Simulation summary

PET-OMat-S (machine-learned potential) gives hexagonal Ga2SrP2 (space group P6_3/mmc, No. 194) an arithmetic mean of the Voigt and Reuss shear moduli of 44.88 GPa, a Young's modulus E in the Hill approximation of 107.8 GPa, an elastic stiffness constant C11 of 121.6 GPa, an elastic stiffness constant C12 of 31.18 GPa, an elastic stiffness constant C13 of 29.59 GPa and an elastic stiffness constant C33 of 116.3 GPa. rev-vdW-DF2 gives trigonal Ga3Co2 (space group P-3m1, No. 164) (+2% uniaxial strain along [0001]) a density of electronic states g(E) within roughly 0.2 eV on either side of the Fermi level of 0.837 states/eV per atom. rVV10 gives trigonal MoW2Se2Te4 (space group P3m1, No. 156) a cell volume per atom of 25.4 Å^3/atom. optB88-vdW predicts that UNi4Sn (space group F-43m) (remark: doubtful: the cells may be in different spin or electronic states, so their differences needn't come from the stated change) has a density of electronic states g(E) within roughly 0.2 eV on either side of the Fermi level of 1.964 states/eV per atom and a maximum site-projected spin moment of 0.000 μB. PBEsol gives orthorhombic FeLi4N2 (space group Immm, No. 71) (remark: doubtful: this method may have relaxed the cell to another structure than the given one) a total magnetic moment per atom of 0.18 μ_B/atom. MACE-MPA-0 (machine-learned potential) gives Zr3Ru2Cu (space group P4/mmm) an arithmetic mean of the Voigt and Reuss shear moduli of 46.36 GPa, a Young's modulus E in the Hill approximation of 125.9 GPa, an elastic stiffness constant C11 of 227.2 GPa, an elastic stiffness constant C12 of 104.7 GPa, an elastic stiffness constant C13 of 114.2 GPa and an elastic stiffness constant C33 of 206.1 GPa. HSE06+D3 gives triclinic C4H12F4O2Se2Sn2 (space group P-1, No. 2) (-2.4% uniaxial strain along [100]) a maximum first-shell O–neighbour separation r_max of 1.711 Å and a mean strain normal to the load axis of 0.647 %. PET-OMat-S (machine-learned potential) predicts that orthorhombic TaTiVB3 (space group Imm2, No. 44) has a cell volume per atom of 11.2 Å^3/atom.